Computed values

compound & space group & system & theory & remark & work function [eV] & lab value \\
\hline
MoSn2 & P6222 & (0001) surface, 9.9 Å film & LDA & - & 4.6 & - \\
pyrite-type SiP₂ & - & (001) slab, 8.5 Å slab & PBEsol & - & 5.0 & - \\
ordered Zr₀.₅Ti₀.₅Si₂ & Amm2 & (010) slab, 3.6 Å slab & LDA & - & 4.5 & - \\
ZrTiSe4 & P2/m & sheet, 3 layers & PBE+D3(BJ) & - & 5.3 & - \\
TaSiC₂ & R3m & (112̄0) slab, 4.8 Å slab & PBEsol & - & 4.5 & - \\
MoNiSi & F-43m & (110) surface, 5.9 Å film & r2SCAN & - & 4.4 & - \\
CoNiGeSi & P21 & (100) surface, 4.6 Å film & r2SCAN+rVV10 & - & 4.7 & - \\
TaVC₂ & P4/mmm & (110) slab, 10.8 Å slab & LDA & - & 4.2 & - \\
1H-CaAlSi & P-6m2 & (11-20) surface, 4.2 Å film & PBEsol & - & 3.8 & - \\
In & I4/mmm & (001) surface, 11.3 Å film & LDA & - & 4.2 & In (I4/mmm): work function 4.02 eV \\
HgSiCSe & R3m & sheet, 3 layers & PBE+D3(BJ) & doubtful & 4.0 & - \\
CoFe & P2/c & (001) slab, 5.7 Å slab & r2SCAN & - & 4.3 & - \\
NiZnSn₂ & P3̄m1 & (112̄0) slab, 6.2 Å slab & PBEsol & - & 4.5 & - \\
cubic BP & - & (110) slab, 4.8 Å slab & WC & - & 5.8 & - \\
CuAuSn & I4/mmm & (001) surface, 19.2 Å film & PBEsol & - & 4.6 & - \\
WTiC₂ & - & slab cut parallel to the (112̄0) plane, thickness ≈ 8 Å, indexed as {110} in the underlying cubic cell & RPBE & - & 4.0 & - \\
AlB2-type MgB₂ & - & (112̄0) slab, 4.6 Å slab & r2SCAN & - & 4.3 & - \\
Fe2O3 & R-3c & (0001) surface, 8.8 Å film & PBEsol & - & 3.8 & Fe2O3 (α, R-3c): work function 5.4 eV (single crystal, (0001) face, polished and annealed) \\
ordered PbS₀.₅Se₀.₅ & R3̄m & (112̄0) slab, 6.4 Å slab & r2SCAN & - & 4.3 & - \\
ScNbC₂ & R3̄m & (112̄0) slab, 9.5 Å slab & PBEsol & - & 3.5 & - \\
Ta2Co & I4/mcm & (101) surface, 9.5 Å film & PBEsol & - & 4.4 & - \\
TiO₂ & - & slab cut parallel to the (100) plane, ca. 9 Å thick, outermost oxygen exchanged for tellurium & PBE & - & 4.6 & - \\
FeNbTe₃ & P2₁/m & nanosheet, 1 monolayer & PBE+D3(BJ) & - & 4.7 & - \\
HfTiGeSi₃ & C2 & (100) slab, 4.3 Å slab & PBE & - & 4.2 & - \\
Mo4SSeTe6 & - & neutral Mo vacancy (next to 2 Mo, 1 S and 5 Te) in a sheet, 24-atom cell & PBE & - & 4.7 & - \\
rock-salt InN & - & (001) slab, 9.3 Å slab & PBEsol & - & 4.3 & - \\
Sr & - & (10-10) film, about 7 Å thick, with La for the outermost Sr & HSE03 & doubtful: this k-mesh is coarse for a metal & 2.5 & - \\
TiWC & P3m1 & (112̄0) slab, 7.5 Å slab & PBEsol & - & 3.7 & - \\
Co₂C & Pnnm & (100) slab, 6.5 Å slab & WC & - & 4.5 & - \\
TaNbAl6 & C2/m & (010) surface, 3.8 Å film & PBEsol & - & 4.3 & - \\
4H-Ag & P6₃/mmc & (0001) slab, 16.4 Å slab & PBEsol & doubtful & 4.5 & Ag (Fm-3m): work function 4.7 eV (mean of literature values) \\
CaBeZnGe2 & P4/nmm & (100) surface, 8.1 Å film & LDA & - & 4.2 & - \\